DFT results

Compound, Space group, Method, Result
rhombohedral La12Co7Al, "R-3, rhombohedral", DFT (r2SCAN), La 5d projected DOS at the Fermi level (states/eV per La atom) 0.78; La 4f projected DOS at the Fermi level (states/eV per La atom) 0.076; Co 3d projected DOS at the Fermi level (states/eV per Co atom) 0.40; Al 3p projected DOS at the Fermi level (states/eV per Al atom) 0.52
monoclinic Mg6Ag5Zn, "P2/m, monoclinic", DFT (r2SCAN), bare conduction-electron plasma energy E_p 7.68 eV; lowest bare plasma energy over all polarisations 7.49 eV; position of the lowest plasmon resonance 8.67 eV; plasmonic figure of merit −ε′/ε″ at 633 nm 1.0; solar energy absorption of an opaque layer 18 %; VLT (10 nm film) 19 %
MgNiCu2, P4/mmm, DFT (r2SCAN), shortest Cu–Cu distance 2.58 angstrom; shortest Mg–Ni distance 2.58 angstrom
Ba5Bi2P, Pnma, r2SCAN+rVV10, number of electrons in occupied 5p states per Ba atom 6.0; band center ε_5p − E_VBM of occupied Ba states -14.43 eV; number of electrons in occupied 6s states per Bi atom 1.8; band center ε_6s − E_VBM of occupied Bi states -10.32 eV; number of electrons in occupied 6p states per Bi atom 4.9; band center ε_6p − E_VBM of occupied Bi states -1.83 eV
LiAlB14, Imma, DFT (r2SCAN), theoretical direct gap E_g^dir 2.02 eV
tetragonal MnTi2O4, "I4_1/a, tetragonal", r2SCAN+U, mean local plus induced spin moment per Mn atom 5 μ_B; mean local plus induced spin moment per Ti atom 1 μ_B
tetragonal La2Ni3RuAs4, "P-4m2, tetragonal", DFT (r2SCAN), magnetization M 0.1 μ_B/atom
monoclinic Rb2CuAuS2, "C2/m, monoclinic", r2SCAN+rVV10, stiffness coefficient c46 0.0 GPa